Simulation summary

Calculations on RbGeH3 (space group R3m, No. 160) with HSE06 yield a calculated E_gap of 2.7 eV. With HSE06, we obtain for Li2MgBr4 (space group Cmmm, No. 65) a calculated E_gap of 5.8 eV. Calculations on RbLaTe4 (space group P4/nbm, No. 125) with HSE06 yield a calculated E_gap of 1.0 eV. Calculations on CsCaBiCl6 (space group P312, No. 149) with HSE06 yield a calculated E_gap of 5.1 eV.